Mo₄S₅Se₂Te (No. 6), 2D sheet, number of layers: 1
functional: r2SCAN+D3(BJ)-ATM+SOC
remark: doubtful
ionization energy: 5.41 eV

KNa2VO4, (100) film, about 14 Å thick (on the ordered crystal's own axes), with Se for the outermost O
functional: HSE12
ionization energy: 6.90 eV

CaMgSi₂P₄ (No. 82), (100) slab, 9.5 Å slab
functional: TASK
ionization energy: 5.52 eV

CeS₂ (No. 129), (100) slab, 4.0 Å slab
functional: HSE06
remark: doubtful: this k-mesh is coarse for a metal
ionization energy: 7.45 eV